Computed values

Ba2MgSe2Cl2 (I4/mmm) by evGW0@r²SCAN => computed direct gap Eg,dir 4.152 eV
Na2CdZn3AlGaS8 (P1) by PBEsol+U => computed direct gap Eg,dir 2.354 eV